## IrPtSn4 (P4/mmm, #123), biaxially strained by +1.6% in the (001) plane
r2SCAN+SOC results
atomic volume: 22.3 Å³ per atom

## Cs2MgH4 (I4/mmm)
DFT-LDA results
computed electronic band gap: 2.70 eV